DFT results

formula & space group & functional & result \\
\hline
CaPd2Si2 & I4/mmm & PBEsol, fully quasi-harmonic & average linear CTE at 300 K from full quasi-harmonic PBEsol calculations 13.3 ×10⁻⁶ K⁻¹ \\
PmTiSbO6 & P312 & PBEsol & average linear CTE at 300 K from full quasi-harmonic PBEsol calculations 4.1 ×10⁻⁶ K⁻¹; spread of the three axial thermal expansion coefficients at 300 K (PBEsol) 1.2 ×10⁻⁶ K⁻¹ \\